First-principles data

Within PBEsol+SOC, Ni2Cu3Ag3Al2 (Pm) is found to have a calculated energy gap of 0.0 eV.

Within MACE-MPA-0 (machine-learned potential), NiCo3 (P4/mmm) is found to have a lowest optical phonon frequency at Γ (imaginary shown as negative) of 119.9 cm-1.

monoclinic Ga2Al4P3As3 (Pm) ((001) in-plane biaxial strain of -1.5%, no out-of-plane cell relaxation) was studied in HSE06@PBE, where its calculated energy gap equals 1.8 eV.

RuPN (P21/c) was studied in PET-OMat-S (machine-learned potential), where its polycrystalline shear wave velocity equals 4.626 km/s and its Debye temperature ΘD from the average sound velocity equals 670.8 K.